{"compound": "PdAgGa2", "space_group": "P4/mmm, No. 123", "method": "DFT-r2SCAN", "enthalpy of formation [eV atom⁻¹]": -0.2}
{"compound": "TiMo2S3Se3", "space_group": "Cm", "method": "HSE06+D3(BJ)", "enthalpy of formation [eV atom⁻¹]": -1.0}
{"compound": "SnGeSe2", "space_group": "Imma", "method": "DFT-r2SCAN", "enthalpy of formation [eV atom⁻¹]": -0.3}
{"compound": "PtTaCl6", "space_group": "C2/m, No. 12", "method": "r2SCAN+rVV10", "enthalpy of formation [eV atom⁻¹]": -1.1}
{"compound": "C18H12CuS12", "space_group": "P-1", "method": "r2SCAN+SOC", "remark": "doubtful: it includes the strain energy of another functional's geometry", "enthalpy of formation [eV atom⁻¹]": 0.0}
{"compound": "SrAl2ZrO6", "space_group": "R32, No. 155", "method": "SevenNet-l3i5+D3(BJ) (machine-learned potential)", "enthalpy of formation [eV atom⁻¹]": -3.1}
{"compound": "MgLa2TiO6", "space_group": "R-3", "method": "DFT-PBEsol", "enthalpy of formation [eV atom⁻¹]": -3.4}
{"compound": "InAlTeO2", "space_group": "Cm, No. 8", "method": "HSE06+D3(BJ)", "remark": "doubtful: it includes the strain energy of another functional's geometry", "enthalpy of formation [eV atom⁻¹]": -1.4}